## MgSn₂O₃ (P3m1, #156)
DFT-r2SCAN results
remark: doubtful
lattice constant c: 22.82 Å

## FrKNaAs (P-3m1)
DFT-HSE06 results
remark: doubtful: two programs disagree under PBEsol
lattice constant c: 13.73 Å